Calculated properties

clean TiO$_2$ anatase (101), ordered monolayer of the thiol C7H8S (R-SH → RS* + H*, R = benzyl, H* on a surface anion), Γ = 5.17 molecules nm⁻², 2/cell / rev-vdW-DF2 (remark: protons moved, so the layer isn't quite the equation's product) / average number of molecule–surface bonds 1 per molecule / average adsorbate–substrate bond length d(S–Ti) 2.60 Å